First-principles data

Within r²SCAN+rVV10, the reaction Ge-O + H2 → Ge-H + H-O of one molecule with one Ge-O bond in amorphous GeO2 (at one 1.75 Å bond picked as typical, with the attacked Ge bonded to 4 O, and the leaving O to 2 Ge at an angle of 132° to the bond, before the molecule comes) (remark: a learned potential made the glass) is found to have a Bader charge of the attacked Ge of 2.50 e and a Bader charge of the leaving O of -1.26 e.